{"compound": "(010) CaPtGe2 surface", "space_group": "No. 63", "system": "terminated by half a layer of Ca, with Ge beneath", "method": "r²SCAN", "work function φ [eV]": 2.6}
{"compound": "Ba7SrPd3", "space_group": "Cm", "method": "r2SCAN+rVV10", "vertical distance between the top and bottom atoms of a layer [Å]": 3.42, "centre-to-centre layer separation in the crystal [Å]": 7.48, "shortest interlayer contact [Å]": 4.71}
{"compound": "ZnTe (zinc telluride)", "system": "Ge_{i} diffusion, zinc-blende, q=+2", "method": "HSE", "remark": "this method missed its lab check", "ΔEm for three-dimensional migration [eV]": 1.39}
{"compound": "(101) Sr5Bi2O2 surface", "space_group": "No. 123", "system": "terminated by half a layer of Bi, with Sr beneath, from the bulk band edges", "method": "HSE", "E_vac − E_CBM [eV]": 2.4}
{"compound": "IrI2Cl", "space_group": "No. 12", "method": "r2SCAN+rVV10", "E_form [eV atom⁻¹]": -0.4}
{"compound": "(011) BaP10 surface", "space_group": "No. 36", "system": "terminated by 2 P, with P beneath, from the bulk band edges", "method": "r²SCAN", "VBM depth below vacuum [eV]": 5.8}
{"compound": "Hf(SeO3)2 (hafnium selenite)", "space_group": "No. 14", "system": "(001) surface plane, terminated by Se (out of SeO), with O, O (out of SeO) and O beneath, from the bulk band edges", "method": "r²SCAN", "E_vac − E_CBM [eV]": 2.2}
{"compound": "diopside (CaMgSi2O6)", "space_group": "C2/c", "system": "N on O's site, site 8f at 0.15 0.02 0.0", "method": "r2SCAN with HSE06 band edges", "300 K emission peak width (FWHM) for capture of a CBM electron by the 0 charge state [eV]": 0.84}
{"compound": "alpha-calcium metasilicate", "space_group": "No. 15", "system": "V_{O} center, 8f site at (0.15, 0.15, 0.19)", "method": "r2SCAN with HSE06 band edges", "remark": "further charges may be stable", "zero-phonon line for electron capture in charge state +1 [eV]": 3.50, "E_rel (e⁻ capture at q = +1) [eV]": 1.59, "avg. phonon energy (e⁻ capture at q = +1) [meV]": 72, "lower bound on the Huang–Rhys factor S for electron capture in charge state +1": 22.1, "classical activation energy for non-radiative electron capture by a centre of charge +1 [eV]": 0.58, "emission maximum assuming radiative electron capture by a center of charge +1 [eV]": 1.91}
{"compound": "Ag2SnGeS4", "space_group": "Pmn21", "system": "Ge on Sn's site", "method": "r2SCAN with HSE06 band edges", "E(0/-2) - E_VBM [eV]": 1.83, "E_CBM - E(0/-2) [eV]": 0.36}
{"compound": "NdMoO4Br", "space_group": "P-1", "system": "Zr on Nd's site, site 2i at 0.1 0.36 0.23, in the growth that favours it most", "method": "r2SCAN with HSE06 band edges", "remark": "further charges may be stable", "formation energy E_f of the defect with charge +1 for a Fermi level at the top of the valence band [eV]": -0.09, "formation energy E_f of the defect with charge 0 for a Fermi level at the top of the valence band [eV]": 1.84}
{"compound": "chalcopyrite silver aluminium telluride", "system": "V_{Al} center, at the allowed chemical potentials that minimize its formation energy", "method": "r2SCAN+rVV10 with HSE06 band edges", "defect formation enthalpy with the Fermi energy at midgap [eV]": 1.00}